First-principles data

Sr-site-substituted SrTiO3 in the perovskite structure (4 Ca per 8 f.u.), one quasi-random cell, (001) film at -3% biaxial strain, space group P42mc, pseudocubic axes a ≤ b by DFT (PBEsol) (remark: not checked against measurements; the perovskite cell's tilts and polarity may come from its cation order; for one orientation of the dopants) -> mean angle subtended at a shared anion by adjacent octahedral cations 158.5 deg